Calculated properties

C1 Na1 O3 Rb1 (P6₃/mmc) by DFT (r2SCAN) => ΔH_f -1.88 eV atom⁻¹
Bi1 Ni2 Pb1 Sc2 (P4̄m2) by DFT (r2SCAN) => ΔH_f -0.58 eV atom⁻¹
PbCl2-type BaBrCl by r²SCAN+rVV10 => ΔH_f -2.83 eV atom⁻¹
H1 N1 Ti1 (F4̄3m) by r²SCAN+rVV10 => ΔH_f -1.03 eV atom⁻¹